Computed values

Ag4Zn3Al2 [P-1, No. 2], Ne interstitial; r2SCAN meta-GGA; change in total magnetization of the cell upon insertion of one Ne atom 0.00 Bohr magnetons
RuSi2 [Cmce], interstitial Ne; r2SCAN meta-GGA; change in total magnetization of the cell upon insertion of one Ne atom 0.00 Bohr magnetons